{"formula": "wurtzite AlN", "sg": "P63mc", "case": "Al on N's site, charge 0, spin 1, about C3v symmetry, nucleus: Al with 3 N at 1.90 Å and 1 Al at 2.29 Å, 2.29 Å from the atom with the most spin", "xc": "DD-PBE0 on HSE06 geometries", "²⁷Al quadrupolar coupling constant [MHz]": -0.13, "spin density integrated over the atom's Voronoi cell [electrons]": -0.008}
{"formula": "corundum (Al2O3)", "case": "Al vacancy paired with O-site F, charge -1, spin 1/2, about C1 symmetry, nucleus: Al with 6 O at 1.82 to 2.01 Å, 1.87 Å from the atom with the most spin", "xc": "DD-PBE0 on HSE06 geometries", "²⁷Al quadrupolar coupling constant [MHz]": -2.30, "spin density integrated over the atom's Voronoi cell [electrons]": -0.004}